{"formula": "gaseous BrF", "case": "name: bromine monofluoride", "xc": "binary-encounter-Bethe (BEB) theory on Hartree-Fock orbitals with an ωB97M-V threshold", "remark": "not checked against measurements", "total electron impact ionisation cross-section at 100 eV [Å²]": 4.64, "total electron impact ionisation cross-section at 200 eV [Å²]": 3.80, "total electron impact ionisation cross-section at 500 eV [Å²]": 2.30, "total electron impact ionisation cross-section at 1000 eV [Å²]": 1.41}
{"formula": "tetragonal tantalum trialuminide", "sg": "I4/mmm, #139", "case": "interstitial tantalum (Ta(i)), TiAl3 prototype, Pearson symbol tI8", "xc": "RPBE + defect scattering theory", "remark": "not checked against measurements; only the initial slope, as a whole at.% may add far less; may not be converged with the cell's size; a host atom left its site as it relaxed; spin-orbit coupling would change it", "Tr(Δρ0)/(3c) (c → 0) [μΩ cm per at.%]": 161}